Computed values

[PET-OMat-S (machine-learned potential)] SnPb5SeTe5 (Pm) (remark: without LO-TO splitting): top optical phonon = 124 cm-1
[PBEsol] Pd4AuAgSn4 (Pm) (remark: without LO-TO splitting): top optical phonon = 214 cm-1
[r²SCAN+D3(BJ)] C20H10N4S2 (P-1), at 1 GPa (remark: without LO-TO splitting): top optical phonon = 3268 cm-1
[MACE-MPA-0 (machine-learned potential)] Rh6MnCuGa8 (I4/mmm) (remark: without LO-TO splitting): top optical phonon = 217 cm-1
[PET-MAD-S 1.6 (machine-learned potential)] RbCaLuF6 (P-6) (remark: without LO-TO splitting): top optical phonon = 423 cm-1
[PBEsol] RbAlS2 (P42/m) (remark: without LO-TO splitting): top optical phonon = 530 cm-1
[PET-OMAD-S (machine-learned potential)] Ba5Ga5Cd (P-6m2) (remark: without LO-TO splitting): top optical phonon = 185 cm-1
[r²SCAN+D3(BJ)] C22H14N2 (P21/c), at 3 gigapascals (remark: without LO-TO splitting): top optical phonon = 3557 cm-1
[r²SCAN] CsKZn2Bi2 (P-3m1) (remark: without LO-TO splitting): top optical phonon = 158 cm-1
[PBEsol] In5Ga3Bi8 (C2/m) (remark: without LO-TO splitting): top optical phonon = 138 cm-1
[PET-MAD-S 1.6 (machine-learned potential)] VHfCN (R3m) (remark: without LO-TO splitting): top optical phonon = 704 cm-1
[EAM (force field)] CoPt2Cu (P4/mmm) (remark: without LO-TO splitting): top optical phonon = 245 cm-1
[PET-OMat-S (machine-learned potential)] FeSc2Si2 (P4/mbm) (remark: without LO-TO splitting): top optical phonon = 409 cm-1
[MACE-MPA-0 (machine-learned potential)] TaNbMo2 (Pmmm), -1% isotropic strain within the (010) plane (remark: without LO-TO splitting): top optical phonon = 238 cm-1
[HSE06] TaAu6Sb (P4/mmm) (remark: without LO-TO splitting): top optical phonon = 138 cm-1
[MACE-MPA-0 (machine-learned potential)] EuSnSeTe (I-4m2) (remark: without LO-TO splitting): top optical phonon = 149 cm-1